γ-gallium monoselenide (space group R3m, No. 160); r²SCAN+rVV10; electron effective mass m*: 0.26 m₀ [expt.: GaSe (phase not stated): electron mass 1.6 m_e (along c)]
stannous selenide (SnSe) (space group Ama2, No. 40); r2SCAN; electron effective mass m*: 0.21 m₀
Mn3(BO3)2 (space group Pnnm); r²SCAN+U; electron effective mass m*: 0.48 m₀
PbRa2O4 (space group I4/mmm, No. 139); r2SCAN; electron effective mass m*: 0.40 m₀
Cu2CdO2 (space group I41/amd); r2SCAN; electron effective mass m*: 0.84 m₀
mercury indium selenide (HgIn2Se4) (space group P2_1/m, No. 11); r2SCAN; electron effective mass m*: 0.11 m₀
CdSc2S4 (space group Fd-3m); r2SCAN; electron effective mass m*: 0.33 m₀
MgTe (space group Fm-3m); r2SCAN; electron effective mass m*: 0.24 m₀
LiLu2CuSe4 (space group P21/m); r²SCAN+D4; electron effective mass m*: 0.66 m₀
InPbBr3 (space group R-3, No. 148); r2SCAN; electron effective mass m*: 0.99 m₀
MgBr2 (space group P-3m1); r2SCAN; electron effective mass m*: 0.30 m₀
Hf2PbSrO6 (space group Imm2, No. 44); r2SCAN; electron effective mass m*: 0.52 m₀